r2SCAN gives K2ZnSnSeTe3 in Cm an enthalpy of formation of -0.7 eV/atom.
r2SCAN predicts that Zr$_2$CN in P4mm, #99 has an enthalpy of formation of -1.5 eV/atom.
HSE06 predicts that NaPdPS$_4$ in I4/mcm, #140 has an enthalpy of formation of -0.7 eV/atom.
PBEsol predicts that Cs$_2$Na$_2$SeTe in P4mm, #99 has an enthalpy of formation of -1.1 eV/atom.
SevenNet-l3i5+D3(BJ) (machine-learned potential) gives Ba2PSbO6 in Fm-3m an enthalpy of formation of -2.2 eV/atom.
WC predicts that BaWO$_3$ in Pm$\bar{3}$m, #221 has an enthalpy of formation of -2.5 eV/atom.
mBEEF gives monoclinic HfSnK2Te4 in P2/m an enthalpy of formation of -0.9 eV/atom.
r2SCAN+rVV10 gives WHfS4 in P-6m2 (remark: doubtful: it includes the strain energy of another functional's geometry) an enthalpy of formation of -1.2 eV/atom.
HSE06+D3(BJ) predicts that YBiO$_2$I$_2$ in P4mm, #99 has an enthalpy of formation of -2.2 eV/atom.
r2SCAN gives K$_4$Rb$_2$Au$_4$BrCl in I$\bar{4}$m2, #119 an enthalpy of formation of -0.9 eV/atom.
rVV10 gives BiP$_3$S$_6$ in P2$_1$/m, #11 an enthalpy of formation of -0.2 eV/atom.
PET-MAD-S 1.6 (machine-learned potential) gives Ba2Au2In in Immm an enthalpy of formation of -0.7 eV/atom.
HSE06+D3(BJ) gives Ta$_2$NbTiS$_8$ in Pmm2, #25 (remark: doubtful: the cell isn't fully relaxed) an enthalpy of formation of -1.3 eV/atom.
PBEsol predicts that La2CuZnSi2 in P-6m2 has an enthalpy of formation of -0.6 eV/atom.
PBEsol predicts that Co4Si3Ge5 in P-43m has an enthalpy of formation of -0.3 eV/atom.
optB88-vdW gives TiTa$_2$Nb$_2$ in C2/m, #12 (remark: doubtful: it includes the strain energy of another functional's geometry) an enthalpy of formation of 0.0 eV/atom.